DFT results

crystal & symmetry & system & method & result \\
\hline
protoenstatite (MgSiO₃) & - & - & r²SCAN & net magnetic moment μ 0.0 μB/atom \\
TlBiTe₂ & R-3m, No. 166 & - & HSE06 with spin-orbit coupling & theoretical bandgap energy 0.0 eV \\
Nb₂B₂C & R-3m, No. 166 & - & PBEsol with the coupling to phonons & Sommerfeld constant γ 7.64 mJ/(mol K²) \\
NaLiS & P2₁3, No. 198 & - & vdW-DF3-opt2 & mean atomic volume 20 Å^3/atom \\
Rb₁₂Zr₆AsF₃₃ & P1, No. 1 & - & r2SCAN, of the electrons alone, at long wavelengths & refractive index (RI) 1.572; optical anisotropy Δn 0.191 \\
Li3Ca4IrN4 & Pmmm & - & r²SCAN & E_compound − E_competing phases 3 meV atom⁻¹; atomisation energy per atom 4.05 eV per atom \\
Pa2Pd2Bi & P4/mbm & element: Pd & r2SCAN, with a core hole & site-averaged palladium 3d5/2 XPS binding energy calculated with a core hole 337.47 eV; site-to-site spread in Pd 3d5/2 binding energy (max − min) 0.00 eV \\
KNaRh₂O₄ & P2/m, No. 10 & - & r²SCAN & mean atomic volume 12 Å^3/atom \\
RbSrHfF₇ & Cmcm, No. 63 & - & r²SCAN & D_calc 4.50 g/cc; E_compound − E_competing phases 19 meV atom⁻¹; atomisation energy per atom 5.47 eV per atom \\
K2Na3Au5H15 & I4/mmm & - & an independent-particle absorption spectrum (r2SCAN, shifted to HSE06's gap) & high-frequency dielectric constant ε∞ in the independent-particle approximation 10.03; zero-frequency birefringence at the independent-particle level 1.018; zero-frequency IPA refractive index n(0) 3.17; polarization-dependent absorption edge shift 0.86 eV; theoretical energy of the absorption threshold above the fundamental gap 0.07 eV \\
Ba₆HgSn₂ & P-62m, No. 189 & - & GGA-PBE & mean atomic volume 44 Å^3/atom \\
SrPtN & P4/mmm, No. 123 & - & GGA-PBE & net magnetic moment μ 0.0 μB/atom \\